Computed values

We ran r2SCAN meta-GGA on a tetragonal Mo2 W1(110) slab (space group I4/mmm) (6.7 Å film) and found that its work function φ is 4.8 eV.
Measurements on Al (phase not stated) find a work function of 4.3 eV (typical value, very clean surface). When a hcp Al(10-10) slab (space group P6_3/mmc) (14.8 Å film) is calculated with WC, the work function φ is 4.2 eV.
In experiments on MoC (phase not stated), the work function is 3.8 eV. When the (11-20) surface of gamma-MoC (space group P-6m2) (7.3 Å film) is calculated with DFT (PBE), the work function φ is 4.2 eV.
We ran DFT-LDA on a nanosheet of trigonal S2 Ti1 (space group P-3m1) (1 layer) (remark: doubtful) and found that its work function φ is 6.0 eV.
We ran r2SCAN meta-GGA on an orthorhombic Pt1 Si2 Ti1(010) slab (space group Pmc2_1) (18.7 Å film) and found that its work function φ is 4.8 eV.
We ran DFT-LDA on a V2AlC MAX phase(10-10) slab (12.6 Å film) and found that its work function φ is 4.0 eV.
We ran DFT (PBE) on the (110) surface of ZrTiSi4 (space group F222) (6.4 Å film) and found that its work function φ is 4.0 eV.
We ran DFT (PBE) on a hexagonal Hf1 N2 Ta1(11-20) slab (space group P-6m2) (7.6 Å film) and found that its work function φ is 4.1 eV.